r²SCAN+rVV10 gives perovskite-phase BaTiO3 with Ca occupying 6 of the Ba sites in 8 formula units (one SQS supercell, lattice and ions fully relaxed) (remark: not checked against measurements; the perovskite cell's tilts and polarity may come from its cation order) an energy of formation from the perovskites, 0.25 BaTiO3 + 0.75 CaTiO3 of 122.7 meV per formula unit.